Simulation summary

Task: estimate the r2SCAN+rVV10 result for a free-standing (011) film of 8 cation layers cut from polar orthorhombic (Pca21) ZrO2 (polar axis c, at +3% biaxial strain, with 1 × (OH⁻ added on the positive face and H⁺ added on the negative face) per 40 Å² cell) (remark: not checked against measurements).
Answer: relative change in interlayer spacing from the bulk value for cation layers 1 and 2 (layer 1 at the positive face of the polarisation) -24.6 %, relative change in interlayer spacing from the bulk value for cation layers 2 and 3 (layer 1 at the positive face of the polarisation) 12.7 %, relative change in interlayer spacing from the bulk value for cation layers 3 and 4 (layer 1 at the positive face of the polarisation) -4.8 %, relative change in interlayer spacing from the bulk value for cation layers 4 and 5 (layer 1 at the positive face of the polarisation) 4.6 %, relative change in interlayer spacing from the bulk value for cation layers 5 and 6 (layer 1 at the positive face of the polarisation) -4.7 % and relative change in interlayer spacing from the bulk value for cation layers 6 and 7 (layer 1 at the positive face of the polarisation) 7.7 %

Q: What does r2SCAN+rVV10 give for a free-standing Hf0.5Zr0.5O2 slab (parent phase: monoclinic P21/c, orientation: (010), cation layers: 8) (interleaved Hf and Zr atomic planes, adsorbate-free) (remark: this method missed its lab check)?
A: The bulk-referenced out-of-plane strain between cation planes 1 and 2 (labeled from the higher-vacuum-level side) is -8.0 %, the bulk-referenced out-of-plane strain between cation planes 2 and 3 (labeled from the higher-vacuum-level side) is 1.7 %, the bulk-referenced out-of-plane strain between cation planes 3 and 4 (labeled from the higher-vacuum-level side) is -0.5 %, the bulk-referenced out-of-plane strain between cation planes 4 and 5 (labeled from the higher-vacuum-level side) is 0.4 %, the bulk-referenced out-of-plane strain between cation planes 5 and 6 (labeled from the higher-vacuum-level side) is -0.5 % and the bulk-referenced out-of-plane strain between cation planes 6 and 7 (labeled from the higher-vacuum-level side) is 1.5 %.

Q: What does r2SCAN+rVV10 give for a Pca2_1 HfO2 (111) slab in vacuum (5 cation layers) (polar axis: c, adsorbed HCl: 3 per face, cell area: 45 Å²) (remark: not checked against measurements)?
A: The relative change in interlayer spacing from the bulk value for cation layers 1 and 2 (layer 1 at the positive face of the polarisation) is -2.5 %, the relative change in interlayer spacing from the bulk value for cation layers 2 and 3 (layer 1 at the positive face of the polarisation) is 1.3 %, the relative change in interlayer spacing from the bulk value for cation layers 3 and 4 (layer 1 at the positive face of the polarisation) is 0.9 % and the relative change in interlayer spacing from the bulk value for cation layers 4 and 5 (layer 1 at the positive face of the polarisation) is 2.5 %.

Task: estimate the r2SCAN+rVV10 result for a free-standing fluorite-type CeO2 (Fm-3m) nanosheet with (100) faces and 6 cation layers (4 H2O adsorbed on each surface per 29 Å² cell) (remark: not checked against measurements).
Answer: Δd_1,2/d_bulk (cation layers counted from the surface, average of both surfaces) 0.0 %, Δd_2,3/d_bulk (cation layers counted from the surface, average of both surfaces) 0.0 % and Δd_3,4/d_bulk (cation layers counted from the surface, average of both surfaces) 0.0 %